Calculated properties

When F6Li2MgZn (R3, no. 146) is calculated with r²SCAN, the E above hull is 11 meV atom⁻¹, the cohesive energy of the solid is 4.35 eV atom⁻¹ and the crystallographic density Dx is 3.60 g/cm^3.